Formula & Method & Remark & Result \\
\hline
SrO (100)/trigonal La2O3 (01-11) & r2SCAN+rVV10 with HSE06 band edges & - & valence offset (film less substrate) 0.28 eV; conduction offset (film less substrate) -0.22 eV \\
Cu3Sn (100)/Fe2O3 (01-12) junction & r2SCAN+rVV10 & - & shortest distance across 1.97 Å; interface dipole -0.04 eV \\
crystalline W3MoN4 on amorphous ZrO2 with 4.5 O/nm² between them & r²SCAN & a learned potential made the glass; this method failed its lab check & effective work function 4.802 eV \\
Sb2Te (0001)/La2Zr2O7 (110) junction & r2SCAN+rVV10 & this method failed a lab check: work of separation & work of separation 0.28 J/m² \\
4H-SiC (0001) covered by ZrAs & r²SCAN & - & interface energy 2.07 J/m² \\
Tm on InAs(001) & r2SCAN with HSE06 band edges & this method failed a lab check: a barrier's change between two contacts on one III–V crystal; this method failed a lab check: a barrier's change between two nitrides or other such compounds on Si or Ge; 4f levels left out & electron barrier -0.32 eV; hole barrier 0.56 eV \\
CoAl (110) deposited on HfO2 (101) (tetragonal zirconia structure) & r2SCAN+rVV10 & this method failed a lab check: a work of adhesion's change between two substrates & work of separation 1.33 J/m²; work of adhesion (at most twice the metal's surface energy) 1.33 J/m²; contact angle 120 degrees \\
K2SiF6 (110)/La2Hf2O7 (110) & r2SCAN+rVV10 with HSE06 band edges & - & valence offset (film less substrate) -3.66 eV; conduction offset (film less substrate) 0.64 eV \\